crystal & space group & system & method & surface energy [J/m2] \\
\hline
BaCl$_{2}$(101) & I4$_{1}$/amd & - & r2SCAN+rVV10 & 0.21 \\
FeMn$_{2}$O$_{3}$(121) & Ibam & - & r2SCAN & 0.86 \\
BaYCu2O5 & P4/mmm & (112) surface & r2SCAN & 1.04 \\
CdCoTb$_{4}$(100) & F-43m & NSP calculation & r2SCAN & 1.18 \\